Computed values

Crystal  Symmetry  Functional  Formation energy [eV per atom]
Ti₈ON₄  P4̄m2  r2SCAN  -1.70
KTlAl₂As₄S₁₀  P1  r2SCAN  -0.66
Sr5V3O13  P-6  r2SCAN+rVV10  -3.09
ordered Sr₀.₅Ca₀.₅UO₄  P2/m  r2SCAN  -3.46